Computed values

With DFT (r2SCAN), we obtain for Hf_{Ti} in Sr₃Ti₂SnO₉ (P-3m1, trigonal) (1 out of 4) a lattice constant a of 5.645 Å, a lattice constant c of 6.925 Å, a mean distance from the doped site to its 6 nearest neighbours of 2.045 Å and a change in volume per atom of 2.686 %.